revTPSS predicts that MgCa2Pt2 in Immm has a density of states N(E) averaged over approximately EF ± 0.2 eV of 0.405 states/eV per atom.
SCAN+rVV10 predicts that Cu2CdGeS2Se2 in Fmm2, No. 42 ((001)-plane biaxial strain: -3.6%) has a volume of 20.5 Å³/atom.
DFT (PBEsol) gives ZrNbSe4 in I-4m2, No. 119 a volume of 22.7 Å³/atom.
rev-vdW-DF2 predicts that SrCaMg4P2As2 in Cm, No. 8 has a harmonic mean of the directional hole effective masses of 0.298 m_0.